DFT results

CrP2 (P63/mmc) by optB88-vdW+U => polycrystalline shear modulus in the Voigt-Reuss-Hill approximation 49.89 GPa, VRH Young's modulus 132.8 GPa, single-crystal elastic constant C11 145.6 GPa, single-crystal elastic constant C12 114.2 GPa, single-crystal elastic constant C13 76.81 GPa
GaAs, sheared by +0.75% between the [110] and [001] axes by GFN1-xTB (tight binding) => softest optical mode frequency at q = 0 (negative if unstable) 211.5 cm⁻¹